Calculated properties

Within r²SCAN, Pd substituting for Ag in Au5AgGa2 (space group I4/mcm) (1 in 4) is found to have a density of states within about 0.4 eV of the Fermi level of 0.253 states/eV per atom. Within BEEF-vdW, Cu_Ga^{0} in LaCuZnGa2 (space group I-4m2) (calculated in a cell of 25 atoms) is found to have a density of states within about 0.4 eV of the Fermi level of 0.528 states/eV per atom.